Simulation summary

Calculations on As<sub>3</sub>PTe<sub>6</sub> [#8] with LDA (remark: doubtful: it includes the strain energy of another functional's geometry) yield an energy of formation of 0.04 eV/atom.

Calculations on Cd<sub>2</sub>K<sub>2</sub>F<sub>4</sub>BrCl [#107] with SevenNet-0 (machine-learned potential) (remark: without LO-TO splitting) yield a top optical phonon of 380 cm-1.

Calculations on Bi<sub>2</sub>MgCaCs<sub>2</sub> [#115] with HSE06 yield a computed band gap of 1.16 eV.

With PBEsol, we obtain for Li3SbSe3S [Cm] (remark: without LO-TO splitting) a top optical phonon of 399 cm-1.

Calculations on ZrSiC2 [P3m1] with r2SCAN (remark: doubtful) yield a hole mass (harmonic mean over directions) of 0.426 m_e.

Calculations on MoTa<sub>5</sub>N<sub>6</sub> [#174] with r2SCAN+SOC yield an energy of formation of -1.15 eV/atom.

Calculations on PtTa<sub>5</sub> [#12] (-0.75% equibiaxial strain in (100)) with N12 yield a volume of 17.0 Å³/atom.

With r2SCAN, we obtain for CaScZn4 [Pmmm] (-1% biaxial strain in the (001) plane) a density of states within about 0.2 eV of the Fermi level of 0.494 states/eV per atom, an energy relative to the unstrained cell of 1.595 meV/atom and a mean in-plane stress, positive in tension of -1.389 GPa.

With r2SCAN, we obtain for Au<sub>2</sub>RbCsTe<sub>2</sub>Se<sub>4</sub> [#5] (uniaxial [100] strain of +0.5%) a volume of 34.3 Å³/atom.

With r2SCAN+D3(BJ), we obtain for Mg2HfO4 [C2/m] (-0.75% biaxial strain in the (100) plane) a mean electronic relative permittivity of 3.201 and a long-wavelength refractive index (mean over directions) of 1.789.

Calculations on AuCa<sub>2</sub>P [#160] with PET-OMAD-S (machine-learned potential) yield a volume of 25.8 Å³/atom.

Calculations on ZnAuYLa [#216] with PET-OMat-S (machine-learned potential) yield a bulk modulus of 63 GPa.